## CuAl5Se8 (copper aluminum selenide) in F-43m
M06-SX results
computed band-gap energy: 2.0 eV

## SrCu2NiF8 (strontium copper nickel fluoride) in P2/m
HISS results
remark: not the ground state; doubtful
computed band-gap energy: 5.0 eV

## GaCl2 (gallium dichloride) in Cm
DSH results
computed band-gap energy: 5.7 eV

## Rb2CdGeTe4 in I-42m
SCAN results
computed band-gap energy: 1.0 eV

## intermetallic Mn2Fe2PtNi3 in I4mm
DFT (r2SCAN) results
remark: doubtful: it relaxed to a cell whose proportions differ from the given one's by over 8%
computed band-gap energy: 0.0 eV

## Ni2ZnSi2 (nickel zinc silicide) in C2/m
hybrid DFT (HSE06) results
computed band-gap energy: 0.0 eV

## WTe3 (tungsten telluride) in Cmcm, lattice fixed to that of NbTe3
HISS+SOC results
computed band-gap energy: 0.0 eV

## Mg2Ge2Se3Te3 in Cm, -2% biaxial strain parallel to (001)
rev-vdW-DF2 results
computed band-gap energy: 0.0 eV